Computed values

crystal	space group	system	method	remark	spin density integrated over the atom's Voronoi cell [electrons]
4H-silicon carbide	P63mc, #186	S on the C site adjacent to a C-site vacancy (SC–VC), 4H polytype, charge +1, spin 1/2, on the hexagonal site of C and the quasi-cubic site of C, about Cs symmetry, nucleus: C with 4 Si at 1.85 to 1.89 Å, 1.89 Å from the atom with the most spin, mean of 2 alike	r2SCAN on HSE06 geometries	-	0.017
polar orthorhombic hafnium oxide	Pca21, #29	La on the Hf site adjacent to Y on the Hf site (LaHf–YHf), charge -1, spin 1/2, about C1 symmetry, nucleus: Hf with 7 O at 2.03 to 2.27 Å, 2.06 Å from the atom with the most spin	r2SCAN on HSE06 geometries	this charge is never the stable one; the electron may be partly the host's own	-0.014